{"formula": "MgAlRhO4", "sg": "Imma", "xc": "DFT (r2SCAN)", "clamped-ion permittivity ε_∞ computed with the r2SCAN functional": 4.45}